Simulation summary

## amorphous InGaZnO4 of low density (5.24 g/cm³), Zn atom (bonded to 4 O and 1 H; to 4 O without the defect; 1.77 Å from the defect) at interstitial H (charge -1; as H on metal; nearest metals Ga at 1.6 Å, Zn at 1.8 Å, Ga at 3.0 Å, Zn at 3.2 Å and Ga at 3.3 Å)
LAK on r²SCAN geometries results
remark: such values missed their lab check; a learned potential made the glass; usually not the lowest form at this charge
quadrupole coupling C_Q of ⁶⁷Zn: 29.1 MHz